With r²SCAN, we obtain for an O atom (bonded to 2 In and 2 Ga; 2.46 Å from the defect) at an O vacancy holding two H (charge 0; as two H on metals; the missing O was bonded to 2 In and 1 Ga; nearest metals Ga at 1.8 Å, In at 2.3 Å, Zn at 2.8 Å, In at 2.9 Å and Zn at 3.5 Å) in a-InGaZnO4 model prepared by cooling at 270 K/ps (remark: not checked against measurements; a learned potential made the glass; includes a lasting rearrangement of the glass; with the core hole its sign may differ) an initial-state O 1s binding-energy shift (relative to its element's mean in the defect-free film) of 0.33 eV and an initial-state O 1s binding-energy shift (relative to the same atom without the defect) of -0.12 eV.